Calculated properties

Au2AgSb [P4/mmm], on the lattice of Pd2AgSb by hybrid DFT (HSE06) => elastic stiffness c44 62.66 GPa
CdPd5Zn2 [P4/mmm, No. 123] by PBEsol+DMFT => computed E_gap 0.00 eV
SnGeTe3 [P-31m], -1% biaxial strain in the (0001) plane by hybrid DFT (HSE06) => N(E) within ~0.2 eV of EF 0.296 states/eV per atom
BaCrO4 [I41/a], -1.5% uniaxial strain along [100], other dimensions held by DFT (r2SCAN) => electron effective mass m* 3.54 m_0
Ba2CdH6 [I4/mmm] by DFT (PBEsol) => enthalpy of formation -0.38 eV/atom
Sc4CoRu3C8 [I-42m, No. 121], P = 6 GPa by vdW-DF3-opt1 => volume per atom 10.8 A^3/atom
Zr4Ta4SiGe3 [Pm, No. 6], in the Zr4Mo4SiGe3 lattice by DFT (r2SCAN) => elastic-constant Debye temperature TD 410.4 K
KNbS3 [Amm2], -2.4% uniaxial strain along [001] by DFT (PBEsol) => volume per atom 22.7 A^3/atom